Relaxed structures from a DFT study of these cases:
- a Si dangling bond (backed by three N) with Sb in place of the Si near the interface of Si3N4 on the polar faces of GaN
- a Si dangling bond (backed by three N) near the interface of Si3N4 on the polar faces of GaN

They can include metastable forms and reference structures, such as a clean host or a free molecule. Learned potentials proposed many of the starting structures, and made any amorphous part.

A periodic cell (Ga75H20N146SbSi49, charge -1, net moment 1 μB), relaxed in HSE06:
291
Lattice="11.4786 0 0 -0.4415 11.4701 0 -0.2932 -0.2245 23.9293" pbc="T T T"
H 7.248 10.326 0.034
N 10.164 1.237 0.44
N 0.052 6.645 0.551
N 9.193 4.428 0.673
N 6.99 1.999 0.82
N 3.82 2.718 0.81
N 0.759 3.582 0.844
N 6.133 5.087 0.842
N 10.55 9.657 0.806
N 4.305 11.104 0.786
N 1.693 0.443 0.905
N 3.06 5.811 0.934
N 5.264 8.117 0.949
N 2.172 8.878 0.866
N 8.341 7.393 0.987
N 7.418 10.43 1.022
Ga 8.736 2.531 1.232
Ga 5.682 3.256 1.295
Ga 9.234 10.99 1.323
Ga 6.526 0.305 1.443
Ga 0.406 1.698 1.359
Ga 2.591 4.099 1.45
Ga 10.955 4.894 1.416
Ga 1.783 7.053 1.395
Ga 10.16 7.861 1.367
Ga 0.846 10.198 1.416
Ga 3.389 0.928 1.461
Ga 7.859 5.585 1.482
Ga 4.752 6.29 1.486
Ga 3.916 9.37 1.529
Ga 7.011 8.64 1.581
N 0.354 1.76 3.346
N 8.803 2.526 3.267
N 5.652 3.291 3.333
N 10.973 4.853 3.345
N 10.119 7.869 3.336
N 9.223 10.956 3.309
N 6.535 0.217 3.405
N 3.482 0.969 3.417
N 2.572 4.019 3.409
N 7.895 5.571 3.414
N 4.811 6.349 3.445
N 1.691 7.114 3.382
N 3.909 9.39 3.446
N 0.817 10.139 3.39
N 7.008 8.636 3.489
Ga 7.004 2.031 3.924
Ga 1.687 0.474 3.982
Ga 10.09 1.258 3.991
Ga 3.916 2.761 4.013
Ga 0.808 3.527 3.994
Ga 9.22 4.283 3.988
Ga 6.11 5.043 4.011
Ga 3.02 5.821 3.99
Ga -0.05 6.617 4.032
Ga 8.361 7.355 4.029
Ga 2.123 8.881 4.044
Ga 10.532 9.667 3.991
Ga 7.457 10.453 4.013
Ga 5.234 8.112 4.083
Ga 4.349 11.185 4.066
N 7.008 2.005 5.919
N 9.221 4.287 5.945
N 1.69 0.472 5.965
N 10.093 1.237 5.961
N 3.906 2.759 5.976
N 0.811 3.524 5.957
N 6.119 5.046 5.966
N 3.02 5.818 5.962
N -0.066 6.595 5.98
N 8.347 7.362 5.975
N 5.231 8.115 6.016
N 2.132 8.889 5.992
N 10.529 9.662 5.953
N 7.456 10.432 5.969
N 4.346 11.176 6.012
Ga 6.563 0.23 6.596
Ga 3.448 0.984 6.618
Ga 0.381 1.745 6.619
Ga 8.76 2.505 6.58
Ga 5.677 3.257 6.585
Ga 2.58 4.034 6.597
Ga 10.983 4.799 6.596
Ga 7.887 5.566 6.563
Ga 4.787 6.311 6.598
Ga 1.714 7.097 6.603
Ga 10.105 7.892 6.611
Ga 7.009 8.642 6.586
Ga 3.897 9.389 6.623
Ga 0.81 10.168 6.626
Ga 9.217 10.927 6.615
N 8.758 2.505 8.538
N 5.669 3.244 8.542
N 7.882 5.574 8.505
N 1.717 7.096 8.545
N 7 8.637 8.532
N 6.55 0.204 8.563
N 3.447 0.975 8.578
N 0.389 1.736 8.596
N 2.579 4.026 8.56
N 10.994 4.798 8.55
N 4.79 6.296 8.55
N 10.11 7.913 8.563
N 3.893 9.366 8.563
N 0.816 10.156 8.598
N 9.215 10.917 8.578
Ga 9.205 4.307 9.127
Ga -0.053 6.608 9.144
Ga 8.335 7.361 9.126
Ga 5.236 8.089 9.143
Ga 10.086 1.236 9.192
Ga 6.993 1.987 9.187
Ga 3.9 2.758 9.213
Ga 0.835 3.521 9.239
Ga 6.13 5.024 9.155
Ga 3.015 5.807 9.198
Ga 2.134 8.867 9.225
Ga 7.444 10.407 9.193
Ga 4.321 11.151 9.178
Ga 1.708 0.451 9.279
Ga 10.546 9.687 9.29
N 8.345 7.377 11.042
N 10.062 1.244 11.132
N 9.199 4.341 11.053
N 6.143 4.984 11.108
N 3.006 5.805 11.144
N -0.061 6.636 11.063
N 5.247 8.048 11.081
N 4.281 11.094 11.115
N 6.993 1.963 11.155
N 3.897 2.758 11.168
N 0.829 3.53 11.235
N 2.146 8.833 11.182
N 7.429 10.396 11.163
N 1.716 0.427 11.258
N 10.553 9.743 11.325
Ga 6.476 0.159 11.721
Ga 8.774 2.565 11.694
Ga 10.961 4.867 11.652
Ga 7.872 5.621 11.719
Ga 4.799 6.251 11.702
Ga 10.09 7.896 11.74
Ga 7 8.586 11.709
Ga 0.353 1.712 11.841
Ga 5.667 3.217 11.774
Ga 1.674 7.052 11.817
Ga 3.932 9.282 11.751
Ga 3.488 0.963 11.859
Ga 2.606 4.054 11.917
Ga 9.127 11.003 11.868
Ga 0.93 10.104 12.009
H 3.724 1.106 13.439
H 0.207 1.51 13.382
N 8.949 2.942 13.545
N 6.109 0.007 13.553
N 10.796 5.188 13.584
N 8.085 5.761 13.634
N 5.018 6.089 13.595
N 9.991 7.803 13.636
N 6.984 8.265 13.597
N 1.393 7.117 13.738
N 4.056 8.665 13.742
N 2.951 4.273 13.79
N 9.028 -0.013 13.934
N 5.58 3.121 13.869
H -0.016 4.523 14.005
N 1.566 9.796 13.954
H 6.549 3.377 14.087
Si 9.158 4.561 14.079
H 4.258 9.596 14.134
Si 8.397 7.401 14.159
Si 5.494 7.595 14.194
Si 4.551 4.638 14.35
Si -0.224 6.821 14.268
H 0.464 2.638 14.448
Si 2.38 8.32 14.482
H 9.326 10.963 14.484
Si 5.617 1.33 14.595
Si 6.962 11.17 14.625
Si 8.847 1.705 14.707
N 0.562 3.385 15.137
Si 0.894 10.573 15.249
N 7.272 1.365 15.283
Si 2.181 3.899 15.262
N 1.521 0.78 15.487
N 9.216 4.304 15.741
N 10.671 10.625 15.667
N 3.373 2.729 15.827
N 4.659 0.455 15.894
N 10.116 1.82 15.892
N 5.69 7.636 15.901
N 8.461 7.832 15.866
N 6.591 10.165 15.929
N -0.396 6.763 16.014
N 4.697 4.827 16.073
Si 10.629 3.441 16.16
N 2.797 8.015 16.165
Si -0.095 0.78 16.274
Si 3.021 1.165 16.254
H 9.05 5.08 16.367
N 1.948 5.237 16.394
Si 7.032 8.576 16.445
Si 9.801 7.552 16.908
Si 4.371 7.909 16.895
N 1.278 9.998 16.884
Si 5.267 10.857 16.926
Si 4.551 3.332 16.957
H 6.466 2.071 17.081
Si 3.441 5.372 17.198
Si 0.494 5.729 17.153
Si -0.374 10.17 17.29
N 4.232 9.559 17.498
N 11.086 4.186 17.6
Si 2.507 9.146 17.594
N 5.71 2.369 17.694
N 2.553 1.332 17.884
H 6.812 6.055 17.857
N 10.293 8.89 17.931
N -0.148 0.287 17.99
N 9.41 6.4 18.1
N 4.062 6.675 18.092
N 6.77 0.112 18.191
N 3.51 3.977 18.186
N 7.064 8.761 18.154
H 1.991 0.601 18.29
N 0.605 6.725 18.581
H 8.732 2.125 18.671
Si 7.933 5.962 18.808
Si 2.744 2.67 18.923
Si 7.321 10.365 18.885
Si 10.066 3.866 19.028
N 9.657 2.184 19.085
Si 5.753 1.295 19.173
N 8.36 4.378 19.273
N 2.113 8.825 19.326
Si 10.348 0.656 19.403
Si 10.583 6.472 19.391
N 8.955 10.653 19.469
Si 10.089 9.271 19.633
Si 6.513 8.103 19.719
Si 4.29 6.225 19.808
N 4.054 2.122 19.9
Si 1.615 7.242 19.924
N 1.451 2.992 20.029
N 4.504 11.267 19.968
N 10.972 4.92 20.066
N 5.457 4.849 20.154
N 2.575 5.839 20.251
N 7.517 6.845 20.255
N 9.906 7.744 20.317
N 4.906 7.875 20.268
N 6.638 9.722 20.33
N 6.425 2.403 20.398
Si 7.152 3.932 20.399
N 2.135 0.294 20.494
Si 1.192 4.626 20.632
N -0.036 9.871 20.568
Si 1.715 10.03 20.58
Si 3.779 0.659 20.789
Si 4.886 3.315 20.812
Si 4.766 9.677 20.822
N 10.968 0.916 21.105
Si 1.115 1.555 21.062
H -0.394 10.68 21.086
N 0.717 7.338 21.533
Si 8.708 7.364 21.495
H 0.154 8.186 21.478
N 3.11 9.816 21.704
Si 7.263 10.082 21.92
N 8.359 0.275 22.142
N 7.484 4.262 22.06
N 4.158 3.619 22.259
N 0.797 4.799 22.333
N 8.255 8.773 22.313
H 7.544 0.858 22.355
N 9.597 6.033 22.369
N 5.519 10.101 22.418
N 4.031 0.895 22.464
Si 9.8 1.249 22.496
N 10.13 3.017 22.525
N 1.564 2.186 22.587
Si -0.129 6.22 22.65
Sb 5.925 5.538 22.736
Si 9.007 4.397 22.812
Si 3.338 2.374 23.009
Si 0.359 3.322 23.049
Si 4.033 10.796 22.96
H 10.185 9.41 23.716
H 1.944 8.659 23.776
H 7.961 7.255 23.9
H 5.001 7.971 23.861

A periodic cell (Ga75H20N146SbSi49, charge -2), relaxed in HSE06:
291
Lattice="11.4786 0 0 -0.4415 11.4701 0 -0.2932 -0.2245 23.9293" pbc="T T T"
H 8.234 7.373 0.023
H 7.307 10.303 0.034
N 10.171 1.232 0.435
N 0.078 6.648 0.563
N 9.209 4.429 0.678
N 6.999 2.017 0.829
N 3.826 2.725 0.787
N 0.764 3.584 0.847
N 6.183 5.138 0.813
N 10.572 9.665 0.812
N 4.315 11.111 0.786
N 1.712 0.45 0.932
N 5.286 8.138 0.946
N 2.191 8.885 0.873
N 3.07 5.82 0.958
N 8.382 7.408 1.046
N 7.435 10.439 1.025
Ga 8.749 2.541 1.219
Ga 5.698 3.307 1.221
Ga 9.25 10.992 1.325
Ga 6.538 0.316 1.421
Ga 0.414 1.701 1.351
Ga 2.603 4.101 1.433
Ga 10.967 4.901 1.415
Ga 4.783 6.292 1.433
Ga 1.799 7.061 1.402
Ga 10.191 7.869 1.375
Ga 0.864 10.202 1.418
Ga 3.412 0.944 1.458
Ga 7.884 5.591 1.498
Ga 3.935 9.379 1.532
Ga 7.036 8.647 1.586
N 0.363 1.766 3.348
N 8.817 2.532 3.267
N 5.662 3.31 3.308
N 9.238 10.961 3.316
N 6.548 0.224 3.396
N 3.499 0.979 3.42
N 2.582 4.022 3.403
N 10.987 4.859 3.35
N 7.915 5.575 3.439
N 4.828 6.36 3.427
N 1.704 7.123 3.393
N 10.143 7.879 3.355
N 0.832 10.146 3.397
N 7.021 8.646 3.499
N 3.922 9.398 3.451
Ga 7.01 2.046 3.895
Ga 1.701 0.483 3.972
Ga 10.1 1.265 3.989
Ga 3.935 2.774 3.997
Ga 0.821 3.533 3.988
Ga 9.235 4.286 3.991
Ga 6.121 5.053 3.996
Ga 3.042 5.827 3.967
Ga -0.035 6.621 4.037
Ga 8.378 7.363 4.027
Ga 2.137 8.889 4.047
Ga 10.548 9.674 3.996
Ga 7.468 10.463 4.01
Ga 5.247 8.114 4.076
Ga 4.365 11.194 4.061
N 7.015 2.012 5.909
N 1.7 0.478 5.964
N 10.102 1.242 5.964
N 3.917 2.765 5.971
N 0.821 3.529 5.958
N 9.232 4.29 5.952
N 6.127 5.052 5.963
N 3.031 5.823 5.955
N -0.055 6.598 5.99
N 8.358 7.369 5.98
N 5.239 8.12 6.017
N 2.142 8.895 5.998
N 10.54 9.669 5.961
N 7.465 10.439 5.972
N 4.356 11.182 6.011
Ga 6.572 0.239 6.59
Ga 3.458 0.991 6.61
Ga 0.39 1.75 6.615
Ga 8.765 2.509 6.576
Ga 5.687 3.264 6.576
Ga 2.591 4.04 6.588
Ga 10.993 4.802 6.597
Ga 7.895 5.571 6.556
Ga 4.796 6.314 6.591
Ga 1.726 7.099 6.599
Ga 10.115 7.896 6.613
Ga 7.017 8.648 6.582
Ga 3.908 9.394 6.62
Ga 0.82 10.175 6.625
Ga 9.225 10.932 6.615
N 8.762 2.506 8.538
N 5.674 3.248 8.539
N 7.887 5.577 8.504
N 4.795 6.3 8.55
N 1.723 7.099 8.547
N 7.004 8.64 8.533
N 6.555 0.208 8.562
N 3.452 0.979 8.575
N 0.394 1.739 8.597
N 2.584 4.029 8.557
N 10.999 4.8 8.554
N 10.116 7.916 8.567
N 3.898 9.369 8.563
N 0.821 10.159 8.601
N 9.22 10.919 8.581
Ga 9.209 4.309 9.125
Ga -0.048 6.61 9.145
Ga 8.339 7.363 9.125
Ga 5.24 8.092 9.142
Ga 10.09 1.239 9.191
Ga 6.996 1.991 9.185
Ga 3.905 2.762 9.209
Ga 0.841 3.523 9.238
Ga 6.134 5.027 9.152
Ga 3.02 5.809 9.197
Ga 2.139 8.87 9.226
Ga 7.447 10.41 9.193
Ga 4.326 11.155 9.175
Ga 1.713 0.453 9.277
Ga 10.551 9.69 9.293
N 8.345 7.377 11.043
N 10.062 1.243 11.132
N 9.199 4.341 11.052
N 6.144 4.984 11.107
N 3.005 5.806 11.144
N -0.062 6.636 11.066
N 5.247 8.049 11.081
N 4.281 11.094 11.112
N 6.992 1.965 11.155
N 3.898 2.76 11.166
N 0.829 3.53 11.235
N 2.146 8.833 11.184
N 7.429 10.396 11.165
N 1.716 0.425 11.256
N 10.553 9.743 11.33
Ga 6.476 0.161 11.721
Ga 8.774 2.565 11.694
Ga 10.96 4.867 11.656
Ga 7.873 5.622 11.72
Ga 4.799 6.251 11.704
Ga 10.089 7.895 11.746
Ga 6.999 8.585 11.712
Ga 0.353 1.711 11.84
Ga 5.666 3.218 11.777
Ga 1.672 7.051 11.822
Ga 3.932 9.282 11.755
Ga 3.487 0.964 11.857
Ga 2.604 4.054 11.919
Ga 9.126 11.003 11.874
Ga 0.931 10.104 12.017
H 3.709 1.102 13.435
H 0.206 1.501 13.378
N 8.947 2.938 13.544
N 6.104 0.008 13.552
N 10.791 5.184 13.588
N 8.081 5.757 13.636
N 5.012 6.086 13.595
N 9.985 7.798 13.64
N 6.978 8.258 13.598
N 1.385 7.113 13.741
N 4.049 8.663 13.742
N 2.938 4.276 13.791
N 9.023 -0.018 13.934
N 5.571 3.121 13.869
H -0.023 4.517 14.011
N 1.554 9.789 13.96
H 6.538 3.379 14.093
Si 9.153 4.556 14.083
H 4.249 9.591 14.142
Si 8.392 7.397 14.169
Si 5.487 7.592 14.198
Si -0.231 6.817 14.28
Si 4.538 4.638 14.354
H 0.457 2.628 14.456
Si 2.372 8.314 14.488
H 9.316 10.957 14.49
Si 5.61 1.328 14.601
Si 6.955 11.168 14.627
Si 8.843 1.703 14.709
N 0.552 3.38 15.138
N 7.267 1.364 15.28
Si 2.17 3.899 15.268
Si 0.874 10.556 15.261
N 1.504 0.764 15.487
N 9.207 4.293 15.742
N 10.653 10.607 15.68
N 3.361 2.719 15.816
N 4.649 0.449 15.888
N 10.111 1.81 15.891
N 5.681 7.632 15.902
N 8.452 7.825 15.873
N 6.58 10.16 15.925
N -0.411 6.757 16.022
N 4.676 4.823 16.073
Si 3.006 1.157 16.249
Si 10.621 3.431 16.167
N 2.788 8.005 16.165
Si -0.108 0.763 16.285
H 9.032 5.06 16.377
N 1.929 5.237 16.397
Si 7.022 8.573 16.449
Si 9.787 7.542 16.93
Si 4.361 7.896 16.903
N 1.259 9.978 16.89
Si 5.255 10.852 16.93
Si 4.535 3.325 16.957
H 6.465 2.08 17.085
Si 3.421 5.366 17.209
Si 0.474 5.721 17.17
Si -0.392 10.154 17.311
N 4.219 9.552 17.491
N 11.073 4.176 17.605
Si 2.496 9.135 17.602
N 5.7 2.37 17.689
H 6.806 6.049 17.849
N 2.537 1.318 17.876
N -0.158 0.277 17.995
N 10.274 8.876 17.955
N 9.398 6.388 18.116
N 4.05 6.667 18.098
N 6.75 0.11 18.188
N 3.476 3.957 18.171
N 7.05 8.763 18.151
H 1.984 0.582 18.286
N 0.58 6.717 18.595
H 8.696 2.122 18.72
Si 7.913 5.951 18.817
Si 2.737 2.648 18.925
Si 7.304 10.365 18.886
Si 10.046 3.86 19.038
N 9.643 2.174 19.079
Si 5.725 1.297 19.179
N 8.339 4.363 19.265
N 2.104 8.815 19.327
Si 10.33 0.645 19.406
Si 10.559 6.463 19.428
N 8.937 10.647 19.461
Si 6.5 8.104 19.716
Si 10.052 9.244 19.67
Si 4.3 6.199 19.829
N 4.065 2.097 19.871
Si 1.61 7.226 19.922
N 1.449 2.969 20.035
N 4.484 11.243 19.966
N 5.444 4.799 20.073
N 10.97 4.899 20.074
N 2.57 5.824 20.239
N 7.486 6.839 20.257
N 4.893 7.877 20.257
N 6.626 9.723 20.33
N 6.413 2.377 20.417
Si 7.115 3.921 20.393
N 9.857 7.719 20.358
N 2.123 0.278 20.492
Si 1.204 4.606 20.64
N -0.052 9.854 20.573
Si 1.702 10.014 20.588
Si 3.768 0.649 20.783
Si 4.849 3.323 20.822
Si 4.754 9.665 20.825
N 10.95 0.904 21.098
Si 1.096 1.535 21.063
H -0.411 10.658 21.098
N 0.72 7.326 21.526
H 0.137 8.161 21.471
Si 8.642 7.345 21.588
N 3.095 9.796 21.715
Si 7.265 10.117 21.912
N 7.503 4.267 22.03
N 8.334 0.32 22.112
H 7.523 0.943 22.15
N 3.997 3.612 22.182
N 0.815 4.781 22.341
N 8.321 8.87 22.296
N 9.641 6.026 22.389
N 5.511 10.1 22.415
N 4.013 0.883 22.461
Si 9.787 1.257 22.487
N 10.125 3.015 22.528
N 1.512 2.136 22.604
Sb 6.186 5.799 22.7
Si -0.107 6.207 22.652
Si 9.008 4.409 22.805
Si 3.293 2.363 22.982
Si 0.346 3.309 23.049
Si 4.026 10.79 22.956
H 10.187 9.414 23.722
H 1.964 8.664 23.782
H 5.015 8.011 23.86
